Simulation summary

## amorphous InGaZnO4, O atom (bonded to 2 In and 2 Zn; 2.92 Å from the defect) at an O vacancy holding two H (charge +2; as one H on metal and a hydroxyl; the missing O was bonded to 3 In and 1 Zn; nearest metals Zn at 1.7 Å, In at 2.2 Å, In at 2.3 Å, In at 2.5 Å and Zn at 3.0 Å)
DFT-r2SCAN results
remark: not checked against measurements; a learned potential made the glass; without the cell's charged background, about 0.2 eV higher per unit of positive charge; with the core hole its sign may differ
O 1s BE shift (initial state only) vs. mean O BE of the defect-free film: 0.48 eV
initial-state ΔBE(O 1s) vs. the same atom without the defect: 0.03 eV

## bare W(110) slab, reaction Ru(tmm)(CO)3 → C7H5O3Ru* + H* (by C-H scission; Ru(tmm)(CO)3 = tricarbonyl(trimethylenemethane)ruthenium) at a full inhibitor layer of butanethiol (bound by BuSH → C4H9* + S* + ½ H2; 2.7 per nm²), 1.48 nm² supercell
optB88-vdW//r²SCAN+rVV10 results
remark: not checked against measurements; an unconfirmed saddle; the inhibitors move aside, over an unknown barrier
ETS relative to the separated reactants: 0.47 eV
transition-state energy relative to the adsorbed state: 1.20 eV
inhibitor-induced shift in transition-state energy (inhibited minus uninhibited surface, each at its best site): 5.05 eV

## NH2NH adsorbed on Ru(0001) precovered with 9.8 NH per nm², 1.02 nm² cell
rev-vdW-DF2 results
remark: the layer rearranges into a higher form than its reference, and a lower one may exist
net atoms-in-molecules (AIM) charge of the adsorbate: -0.31 e
adsorption-induced work function change: -0.20 eV
top harmonic vibrational frequency of the adsorbed species: 3325 1/cm

## reaction HCl* → Cl* + H* on Si-terminated ZrSi2(021) (axes c < a < b)
RPBE//rev-vdW-DF2 results
remark: the saddle is mainly another motion than the bond's breaking; the reactant is unbound in this method, so this means little; the top lies below the separated reactants or products
forward activation barrier from the adsorbed reactant: -0.03 eV

## a free-standing (211) film of 5 cation layers cut from antipolar orthorhombic (Pbca) Hf0.5Zr0.5O2, indexed on a 10.0 × 5.2 × 5.1 Å cell, Hf and Zr in alternate planes, with 4 H2O taken up on each face per 90 Å² cell
r²SCAN on r²SCAN+rVV10 geometries results
remark: not checked against measurements
total energy referenced to the bulk monoclinic (P21/c) crystal and isolated H2O molecules at T = 0 K: 137.8 meV per cation
parent bulk phase energy with the monoclinic (P21/c) bulk set to zero: 40.9 meV per cation

## SiF2CH3 on the Mo/Si-terminated (110) surface of tetragonal MoSi2
rev-vdW-DF2 results
remark: this method missed its lab check
formation energy (gas-phase reference states: CH4, SiH4, HF, H2): -3.27 eV

## free pair of neutral sodium and xenon atoms, lowest electronic state found, interaction energy divided by the bare nuclear Coulomb repulsion
scalar-relativistic r²SCAN results
remark: not checked against measurements
screening function χ at an internuclear separation of 1.2 Å: 0.00717
screening function χ at an internuclear separation of 1.3 Å: 0.00561
screening function χ at an internuclear separation of 1.4 Å: 0.00444
screening function χ at an internuclear separation of 1.5 Å: 0.00352
screening function χ at an internuclear separation of 1.6 Å: 0.00277
screening function χ at an internuclear separation of 1.8 Å: 0.00167

## β-Si3N4(0001) with 6.0 NH2 and 6.0 NH per nm², C atom (bonded to 3 H and Al; one of 3 alike) of intact adsorbed AlMe3, coverage 0.67 per nm²
r²SCAN+rVV10 results
shortest C-H bond distance: 1.09 Å
longest C-H bond distance: 1.10 Å
carbon–aluminum bond length: 1.98 Å
height z (z = 0 at the top heavy atom of the adsorbate-free surface): 2.4 Å